## thermal atomic layer deposition of iridium on Ir(111) from sequential pulses of (MeCp)Ir(cod), O₂ and H₂, doses: 10 Pa for 2 s then 100 Pa for 10 s then 100 Pa for 10 s, with 5 s purges, cod: 1,5-cyclooctadiene
a mean-field microkinetic model on r2SCAN+rVV10//rev-vdW-DF2 (worse than guessing on published processes) results
remark: this model missed its lab check; the model has no sink for the precursor's carbon, so any that stays limits growth; self-limited growth
net Ir gain per ALD cycle at a substrate temperature of 300 °C: 0.62 atoms/nm²
net Ir gain per ALD cycle at a substrate temperature of 400 °C: 1.3 atoms/nm²